O-site vacancy in amorphous quaternary In–Ga–Zn–O, In:Ga:Zn = 3:1:2 (168-atom supercell, sample 1) was studied in HSE06 (relaxed in HSE06) (remark: a learned potential made the glass; not checked against measurements; the RPA puts such levels lower in energy; corrected for the glass's own relaxation), where its energy separation E_C − E_T for the +2/0 transition between the lowest-energy sites of the two charge states equals -0.63 eV.
Within PBE0-D3(BJ), the gas-phase reaction B(tBu)Cl2 → BCl2 + tBu is found to have a B-C bond length to the leaving ligand in the reactant of 1.572 angstrom, a Wiberg-Mayer bond order to the leaving group (total) of 0.95, a relaxed bond stiffness (inverse compliance) of the bond being cleaved of 352 N/m, a Q_Bader(L), L = leaving ligand, reactant geometry of -0.57 e and a D_e (frozen fragment geometries) of 445 kJ mol⁻¹.
Within harmonic transition-state theory on optB88-vdW//rev-vdW-DF2, the reaction Ru(C6H6)(chd)* + O* → Ru(cyclo[CH2CHCHCHCHCH])(C6H6)* + OH* on Ru(0001) precovered with 5.0 O per nm² (1.59 nm² cell, chd: 1,3-cyclohexadiene) (remark: the same calculation in rev-vdW-DF2 missed its lab check on clean surfaces' barriers; may be too fast, as any rise to the separated fragments isn't counted) is found to have a log₁₀(k_1/s⁻¹), forward step, per site with θ = 1 for each adsorbed reactant, T = 200 °C of -1.8, a log₁₀(k_1/s⁻¹), forward step, per site with θ = 1 for each adsorbed reactant, T = 300 °C of 0.8 and a log₁₀(k_1/s⁻¹), forward step, per site with θ = 1 for each adsorbed reactant, T = 400 °C of 2.7.
gaseous CH3P(O)OH was studied in ωB97M-V//ωB97X-D3(BJ) (remark: not checked against measurements), where its AEA equals 1.86 eV.
An antimony-for-indium substitution in zincblende InP (q = +1, 1 unpaired spin, without phonon-carrier scattering) was studied in r2SCAN + T-matrix and Boltzmann transport (remark: this method missed its lab check on dopants that give free carriers; the defect's scattering is probably a little low; leaves out scattering by the defect's spin or reorientation), where its lattice contribution to the thermal conductivity at room temperature with 1 × 10¹⁷ defects per cm³ equals 62.9 W m⁻¹ K⁻¹, its lattice thermal conductivity κ_L (300 K, 1e18 defects/cm³) equals 55.6 W m⁻¹ K⁻¹, its phonon thermal conductivity at room temperature and a defect density of 1 × 10¹⁹ cm⁻³ equals 38.4 W m⁻¹ K⁻¹, its phononic thermal conductivity at room temperature with 1 × 10²⁰ defects per cubic centimeter equals 20.5 W m⁻¹ K⁻¹ and its phonon heat conductivity for 1 × 10²¹ defects per cubic centimeter at room temperature equals 7.59 W m⁻¹ K⁻¹.
Ir on Si's site in α-quartz SiO2 (space group P3221) (in its lowest form at each charge) was studied in r2SCAN (remark: the supercell may bias an open shell's anisotropy; not checked against measurements), where its lowest principal value of the force dipole tensor at defect charge q = 0 (positive when it dilates the crystal) equals 1.6 eV, its second-largest principal component of the elastic dipole tensor for charge state 0 (positive if the defect expands the lattice) equals 8.0 eV and its largest eigenvalue of the defect force-dipole tensor at charge 0 (positive when the defect expands the lattice) equals 17.2 eV.
La on Hf's site in HfZrO4 (space group Pc) (polar orthorhombic phase, Hf and Zr in alternate (001) planes, charge +2, spin 3/2, about C1 symmetry, nucleus: La with 8 O at 2.29 to 2.95 Å, part of the defect, 4.66 Å from the atom with the most spin) was studied in r2SCAN on HSE06 geometries (remark: a lower, rearranged state exists; the defect's images may have set the spin's place; the isotropic part lacks core polarization), where its A_iso(¹³⁹La) equals 52.6 MHz and its anisotropic HF constant b of ¹³⁹La (defined by A∥ = a + 2b) equals 13.9 MHz.
a 5-layer stack of WS2 in AbA CaC BcB CaC AcA stacking (anion positions in capital letters, lowest atomic plane first) was studied in r2SCAN+rVV10 (remark: not checked against measurements), where its average electrostatic potential at the atoms of layer 2 relative to those of layer 1 (layers numbered from the bottom) equals 61.0 mV, its number of electrons transferred per unit area from layer 1 to layer 2 above it equals -1.71 ×10¹² cm⁻², its average electrostatic potential at the atoms of layer 3 relative to those of layer 2 (layers numbered from the bottom) equals 55.2 mV, its number of electrons transferred per unit area from layer 2 to layer 3 above it equals -1.72 ×10¹² cm⁻², its average electrostatic potential at the atoms of layer 4 relative to those of layer 3 (layers numbered from the bottom) equals -55.5 mV and its number of electrons transferred per unit area from layer 3 to layer 4 above it equals 1.72 ×10¹² cm⁻².
Within rev-vdW-DF2, CH3F adsorbed on Rh(111) is found to have a C-H bond length of the adsorbed species of 1.10 angstrom and a C-F bond length of the adsorbed species of 1.41 angstrom.
Within r2SCAN+rVV10, vacancy-compensated Ga-doped Pca2₁ Hf₀.₅Zr₀.₅O₂, Ga on 6.25% of cation sites and vacancies on 1.56% of O sites ((001) epitaxial film, -1% biaxial strain, alloy modeled by one Hf₁₅Zr₁₅Ga₂O₆₃ SQS) is found to have an average AIM (Bader) charge of Ga of 2.01 e, an average AIM (Bader) charge of Hf of 2.73 e, an average AIM (Bader) charge of Zr of 2.68 e and an average AIM (Bader) charge of O of -1.35 e.
the aqueous cleavage of the Si-N bond of Si(NH2)3-NHSiH3 (a cluster model of silicon nitride) by acetic acid (3 further explicit waters, etchant at 1 mol/L, associative path) was studied in ωB97M-V/C-PCM//B3LYP-D4 (remark: this method missed its lab check; in ωB97M-V/SMD it lies below a neighboring minimum, so is no barrier from that side), where its Gibbs free energy of the fourth transition state (H transfer) relative to the separated reactants at 25 °C equals 44.5 kJ mol⁻¹ and its relative Gibbs energy of TS5 (H transfer, 25 °C, separated reactants = 0) equals 43.7 kJ mol⁻¹.
Within r2SCAN, Cl migration by the interstitial mechanism in MgO (space group Fm-3m) (path: the lowest for long-range travel, charge +1) (remark: not checked against measurements) is found to have a diffusion energy barrier of 2.08 eV, a migration volume (positive if pressure raises the barrier) of -0.7 Å3, a strain derivative of the migration barrier for biaxial strain in the (001) plane (tensile positive), minimum over orientations of -147 meV/%, a maximum ∂E_m/∂ε_biax over orientations, (001) plane, tensile strain positive of 89 meV/%, a min. dE_m/dε over orientations (uniaxial stress ∥ [110], tensile ε > 0) of -135 meV/% and a (∂E_m/∂ε)_max over orientations, uniaxial stress along [110], tension positive of 43 meV/%.
the aqueous conversion of [Fe(C2H5O7P2)(OH)(H2O)3]⁻ (octahedral, sextet, ligand bound by 2 phosphoryl O, protonated at alcohol O and phosphoryl O) to [Fe(C2H5O7P2)(OH)(H2O)2]⁻ (trigonal bipyramidal, sextet, ligand bound by 2 phosphoryl O, protonated at alcohol O and phosphoryl O) (balanced by liquid water; ligand, in any protonation state: 1-hydroxyethane-1,1-diphosphonate) was studied in r2SCAN-D4/SMD//B3LYP-D4 with no outer waters (remark: not checked against measurements), where its ΔG°(25 °C) equals 7.8 kJ mol⁻¹.
Within HSE06, interstitial hydrogen near the interface between Al₂O₃ and Si(001) (0.2 Å into the Si from interface 2, the lower (001) face of Si against Al2O3, bonded to 1 O at charge +1, bonded to 1 Si at charge -1) (remark: one site in one model; a metastable level; this method missed its lab check; includes rebonding) is found to have an ε_vert(0→-1) − E_V(Si) of 1.32 eV, an energy gained by relaxing the defect in charge state -1 from the geometry of charge state 0 of 0.93 eV and a ΔQ = (Σ m_i ΔR_i²)^½ between charge states 0 and -1 of 7.4 amu^½ Å.
Within scalar-relativistic r2SCAN, an isolated pair of neutral Na and W atoms (lowest electronic state found, the interaction energy over the bare nuclei's repulsion) (remark: not checked against measurements) is found to have a screening function χ at an internuclear separation of 0.25 Å of 0.166, a screening function χ at an internuclear separation of 0.3 Å of 0.127, a screening function χ at an internuclear separation of 0.35 Å of 0.0983, a screening function χ at an internuclear separation of 0.4 Å of 0.0778, a screening function χ at an internuclear separation of 0.45 Å of 0.0625 and a screening function χ at an internuclear separation of 0.5 Å of 0.0505.
Within RPBE//rev-vdW-DF2, breakdown of CH₃N(C)CH₂CH₂NCH already adsorbed on Al/Ni-terminated NiAl(110) into CH₃N(C)CH₂CH₂N* and CH* (remark: not checked against measurements) is found to have a Δ_rE for separately adsorbed species of -0.26 eV.